Calculated properties

| Compound | Space group | Theory | Remark | Top optical phonon [cm-1] |
|---|---|---|---|---|
| orthorhombic B4PAsSb2 | Pmm2 | PBEsol+D4+SOC | without LO-TO splitting | 706 |